{"formula": "SrRuCoO6", "sg": "No. 149", "case": "neutral O monovacancy, 27-atom cell, from the pure elements", "xc": "r2SCAN", "defect formation enthalpy ΔHf [eV]": 1.7}
{"formula": "Bi4Sb2Se3Te6", "sg": "No. 156", "case": "neutral Bi monovacancy (site 2 of 4), 45-atom cell, from the pure elements", "xc": "rVV10", "defect formation enthalpy ΔHf [eV]": 2.8}